MACE-MPA-0 (machine-learned potential) run on Y3AlN4 [C2/m] finished: volume = 13.3 Å³/atom
DFT (PBEsol) run on AlNi2W [#225] finished: volume = 12.5 Å³/atom
DFT (PBE) run on ordered In0.5Ga0.5O [#194] finished: volume = 13.2 Å³/atom
SCAN run on WMoSe4, sheet, +2.25% uniaxial strain in its plane, at right angles to a shortest lattice vector, other dimensions held finished: electron affinity = 4.02 eV
PW91 run on nickel tungsten oxide [#13], +1.5% biaxial strain in the (001) plane, other dimensions held finished: net moment = 0.33 μB/atom
PET-OMAD-S (machine-learned potential) run on AlNb6P [#200] finished: shear modulus (Hill average) = 65.06 GPa, Young's modulus (Hill average) = 171.2 GPa, elastic constant C11 = 266.8 GPa, elastic constant C12 = 98.73 GPa, elastic constant C44 = 54.77 GPa, Poisson's ratio (Hill average) = 0.316
DFT (PBE) run on Co2NiSi6 [#139], +1.6% biaxial strain in the (110) plane finished: volume = 13.2 Å³/atom
DFT (PBEsol) run on HgBa2Ca2Pd3O8 [P4/mmm], on the lattice of HgBa2Ca2Cu3O8 finished: mean distance to the nearest neighbour = 2.115 Å, mean distance from the Pd site to its 4 nearest neighbours = 1.941 Å
DFT (PBEsol) run on ordered Cd0.5Zn0.5WO4 [#3], +3% biaxial strain in the (100) plane, other dimensions held (remark: doubtful) finished: hole mass (harmonic mean over directions) = 1.273 m_e, energy relative to the unstrained cell = 17.97 meV/atom
DFT (r2SCAN) run on vanadium(IV) selenide, 2D form, +0.5% biaxial strain in its plane (remark: not the ground state; doubtful) finished: work function = 5.39 eV
optB88-vdW run on cinnabar-type mercury(II) telluride finished: bulk modulus = 23 GPa; vs experiment: HgTe (4-coordinated): bulk modulus 42.3 GPa
rSCAN run on AgBiClP, 2D form, -1% biaxial strain in its plane finished: energy relative to the unstrained cell = 1.440 meV/atom, mean in-plane stress, positive in tension = -0.579 N/m